DFT results

gaseous Se(SiMe3)2⁺, doublet, cation of: bis(trimethylsilyl)selenium
functional: ωB97X-D3(BJ)
Se–Si distance (center to ligand): 2.384 Å
θ_Si-Se-Si: 107 degrees

gaseous Se(SiMe3)⁻, singlet, anion of: (trimethylsilyl)selenium
functional: ωB97X-D3(BJ)
interatomic distance d(Se-Si): 2.187 Å

gaseous Se(SiMe3)F⁻, doublet, rearranged, anion of: fluoro(trimethylsilyl)selenium
functional: ωB97X-D3(BJ)
interatomic distance d(Se-Si): 2.368 Å
interatomic distance d(Se-F): 2.764 Å